{"compound": "alpha-molybdenum disilicide", "system": "nickel incorporated on the molybdenum sublattice", "method": "RPBE", "remark": "not checked against measurements", "relaxation volume [Å³]": -1.8, "slope of the formation energy with tensile biaxial strain in the (001) plane [meV/%]": 22, "slope of the formation energy with tensile strain under uniaxial stress along [100] [meV/%]": 8}
{"compound": "diamond cubic silicon", "space_group": "Fd-3m", "system": "carbon in an interstitial position next to an indium substitutional, lowest-energy configuration for each charge state", "method": "HSE06", "relaxation volume (charge 0) [Å³]": 19.2, "slope of the formation energy with tensile biaxial strain in the (001) plane (charge 0, minimum over orientations) [meV/%]": -223, "slope of the formation energy with tensile biaxial strain in the (001) plane (charge 0, maximum over orientations) [meV/%]": 2, "slope of the formation energy with tensile strain under uniaxial stress along [110] (charge 0, minimum over orientations) [meV/%]": -144, "slope of the formation energy with tensile strain under uniaxial stress along [110] (charge 0, maximum over orientations) [meV/%]": 64}
{"compound": "B1 tantalum monocarbide", "system": "chlorine incorporated on the carbon sublattice", "method": "RPBE", "remark": "not checked against measurements", "relaxation volume [Å³]": 12.7, "slope of the formation energy with tensile biaxial strain in the (001) plane [meV/%]": -403, "slope of the formation energy with tensile strain under uniaxial stress along [100] [meV/%]": -171}
{"compound": "tetragonal diplatinum silicide", "space_group": "I4/mmm", "system": "platinum interstitial, non-split, open-site interstitial, lowest E_f of those found", "method": "r2SCAN", "relaxation volume (96-site supercell) [Å³]": 14.5, "Bader charge of the interstitial Pt atom [e]": -0.40}
{"compound": "cubic yttrium(III) oxide", "system": "yttrium monovacancy next to germanium incorporated on the yttrium sublattice, in the energetically most favorable arrangement on its migration route", "method": "PBEsol", "remark": "a rival form or path lies close; not checked against measurements", "relaxation volume (charge -2, Fermi level at the valence band top) [Å³]": -3.2, "relaxation volume (charge -2, Fermi level at the conduction band bottom) [Å³]": -11.4}
{"compound": "orthorhombic titanium disilicide", "space_group": "Fddd", "system": "silicon monovacancy, cell axes in order of increasing length a, b, c", "method": "r2SCAN", "relaxation volume (96-site supercell) [Å³]": -0.2}
{"compound": "B1 magnesia", "system": "indium in an interstitial position, in the energetically most favorable arrangement on its migration route", "method": "PBEsol", "remark": "a rival form or path lies close; not checked against measurements", "relaxation volume (charge +1, Fermi level at the valence band top) [Å³]": 38.7, "relaxation volume (charge +1, Fermi level at the conduction band bottom) [Å³]": 48.4}
{"compound": "orthorhombic nickel monosilicide", "space_group": "Pnma", "system": "nitrogen incorporated on the silicon sublattice", "method": "PBEsol", "remark": "not checked against measurements", "relaxation volume [Å³]": -4.5, "slope of the formation energy with tensile biaxial strain in the (001) plane [meV/%]": 108, "slope of the formation energy with tensile strain under uniaxial stress along [100] [meV/%]": 12}